At the transition-state theory on rev-vdW-DF2//r2SCAN+rVV10 level, 1-hexyne adsorbed on non-crystalline HfO2 with 6.7 surface OH groups per square nanometer (A = 1.19 nm² per cell) (remark: not checked against measurements; one patch of a glass that a learned potential made) shows an activation energy for molecular desorption from the Arrhenius equation at 250 °C of 0.76 eV, a log10[k_des,mol (s⁻¹)] at 150 °C of 8.1, a log10[k_des,mol (s⁻¹)] at 250 °C of 9.9, a log10[k_des,mol (s⁻¹)] at 350 °C of 11.0 and a log10[k_des,mol (s⁻¹)] at 450 °C of 11.8.
According to transition-state theory on r2SCAN+rVV10, HfCl4 adsorbed on a full inhibitor layer of (dimethylamino)trimethylsilane (bound by SiMe3(NMe2) → SiC5H14N* + ½ H2; 1.9 per nm²), less one molecule per cell, on bare Ru(0001) slab (A = 1.57 nm² per cell) (remark: not checked against measurements; with estimated vibrations) has an activation energy for molecular desorption from the Arrhenius equation at 250 °C of 3.12 eV, a log10(ν_des / s⁻¹) for desorption of the intact molecule at 250 °C of 17.6, a log10[k_des,mol (s⁻¹)] at 150 °C of -19.6, a log10[k_des,mol (s⁻¹)] at 250 °C of -12.5 and a log10[k_des,mol (s⁻¹)] at 350 °C of -7.6.
According to transition-state theory on r2SCAN+rVV10, tetrakis(dimethylamido)hafnium adsorbed on a full inhibitor layer of butylphosphonic acid (bound by BuPO3H2 + OH* → PC4H10O3* + H2O; 3.4 per nm²) on amorphous TiO2 with 4.1 OH per nm² (1.46 nm² cell) (remark: not checked against measurements; one patch of a glass that a learned potential made; with estimated vibrations) has an activation energy for molecular desorption from the Arrhenius equation at 250 °C of 0.90 eV, a log10(ν_des / s⁻¹) for desorption of the intact molecule at 250 °C of 19.1, a log10[k_des,mol (s⁻¹)] at 150 °C of 8.4, a log10[k_des,mol (s⁻¹)] at 250 °C of 10.4 and a log10[k_des,mol (s⁻¹)] at 350 °C of 11.8.
According to transition-state theory on optB88-vdW//r2SCAN+rVV10, bis(ethylcyclopentadienyl)ruthenium adsorbed on a full inhibitor layer of trichloro(propyl)silane (bound by Si(nPr)Cl3 + H* → SiC3H7Cl2* + HCl; 2.6 per nm²) on amorphous Si3N4 with 4.3 NH2 and 4.3 NH per 100 Å² of surface (A = 1.16 nm² per cell) (remark: not checked against measurements; one patch of a glass that a learned potential made; the slab has a lower form; with estimated vibrations) has an activation energy for molecular desorption from the Arrhenius equation at 250 °C of 1.07 eV, a log10[k_des,mol (s⁻¹)] at 150 °C of 5.5, a log10[k_des,mol (s⁻¹)] at 250 °C of 7.9 and a log10[k_des,mol (s⁻¹)] at 350 °C of 9.6.